Formula, Symmetry, Case, Method, Vacuum work function [eV]
tetragonal Ru₂WO₆, "P4̄2₁m, no. 113", (100) facet, r²SCAN, 5.46